DFT results

Task: estimate the DFT (r2SCAN) result for substitutional Cr on the B site in cubic BAs (net charge: +1, number of unpaired electrons: 2).
Answer: onsite force constant Φ$_{ii}$ of the chromium atom along any direction 17.3 eV/Å²

Task: estimate the hybrid DFT (HSE06) result for substitutional Cr on the C site in 3C-SiC (defect charge +1, spin moment 3 μ$_B$, off-center Cr in a vacancy-interstitial-like configuration).
Answer: on-site force constant of Cr along the softest direction 14.3 eV/Å², intermediate principal value of the onsite force-constant tensor Φ$_{ii}$ of the chromium atom 27.7 eV/Å² and Cr self-force constant along the stiffest principal axis 27.7 eV/Å²

Task: estimate the DFT (r2SCAN) result for a substitutional Cr atom in diamond-cubic Ge (Fd$\bar{3}$m, cubic) (net charge: -1, number of unpaired electrons: 3).
Answer: on-site force constant of Cr along the softest direction 9.5 eV/Å², intermediate principal value of the onsite force-constant tensor Φ$_{ii}$ of the chromium atom 9.5 eV/Å² and Cr self-force constant along the stiffest principal axis 12.2 eV/Å²